DFT results

1. reduced-density amorphous InGaZnO4 (ρ = 5.24 g cm⁻³), Ga atom (with a share of the trapped electrons; neighbours O at 1.86, 1.89 and 1.91 Å; nearest metal Ga at 2.57 Å; 1.57 Å from the defect) at an O vacancy (charge 0; the missing O was bonded to 2 Ga and 1 Zn; nearest metals Ga at 1.4 Å, Ga at 1.6 Å, Zn at 2.2 Å, Ga at 3.3 Å and In at 3.3 Å): LAK on r2SCAN geometries (remark: such values missed their lab check; a learned potential made the glass; the sign means little, as η is near 1) quadrupole coupling C_Q of ⁷¹Ga -19.2 MHz, field-gradient asymmetry η 0.87